| compound | space group | system | theory | surface energy [J m⁻²] |
|---|---|---|---|---|
| tetragonal CoIn5La | P4/mmm | (100) facet, terminated by half a plane of In, with LaCoIn2 beneath | DFT-r2SCAN | 0.93 |
| monoclinic AgO6PtTe | C2/c | (112) facet, terminated by 2 O, with 2 O and PtTe beneath | DFT-r2SCAN | 0.92 |
| orthorhombic Ca3In2P4 | Pnnm | (100) facet, terminated by half a plane of Ca, with In beneath | DFT-r2SCAN | 0.64 |
| monoclinic O7PVZn2 | Cm | (010) facet, Zn-terminated, with O beneath | DFT-r2SCAN | 0.77 |
| cubic F6K2Si | - | (110) facet, terminated by 2 F, with K2SiF2 beneath | DFT-r2SCAN | 0.23 |
| monoclinic C8H4O4Sn | C2 | (001) facet, H-terminated, with H and C beneath | r2SCAN+rVV10 | 0.09 |
| Ta2Co | I4/mcm | (211) surface, ending in Co over Ta | DFT-r2SCAN | 2.83 |
| monoclinic Bi4CaIn3 | C2/m | (100) facet, terminated by half a plane of Bi, with CaIn3 beneath | r2SCAN+rVV10 | 0.53 |
| monoclinic Au2Br11Cs3 | P21/c | (010) facet, Br-terminated, with Cs beneath | r2SCAN+rVV10 | 0.30 |
| monoclinic Nb2O3 | C2/c | (001) facet, Nb-terminated, with 3 O beneath | DFT-r2SCAN | 1.91 |
| orthorhombic IP21Rb4 | Cmcm | (001) facet, terminated by half a plane of Rb, with 2 P beneath | r2SCAN+rVV10 | 0.47 |
| A-type Dy2O3 | - | (0001) facet, O-terminated, with Dy beneath | DFT-r2SCAN | 0.99 |